NbC(100) on top of MgO(100) | r²SCAN+rVV10 (remark: this method failed a lab check: work of separation) | work of separation 0.577 J m⁻²